Simulation summary

With PET-OMat-S (machine-learned potential), we obtain for the neutral V(Se) defect in CdBa2Se2F2 [P-4m2] (28-atom supercell, elemental reference states) a ΔEf of 2.75 eV.

Calculations on the neutral Se(Pd) defect in palladium copper selenide PdCu2Se4 [Imma] (28-atom supercell, elemental reference states) with DFT-r2SCAN yield a ΔEf of 1.71 eV.